Calculated properties

SevenNet-0 (machine-learned potential) run on Sn5C4Si (Cm) (remark: without LO-TO splitting) finished: maximum zone-center phonon frequency (no LO-TO splitting) = 1110 1/cm
rVV10 run on C32H30O8S2 (P-1), at 2 GPa (remark: without LO-TO splitting) finished: maximum zone-center phonon frequency (no LO-TO splitting) = 3157 1/cm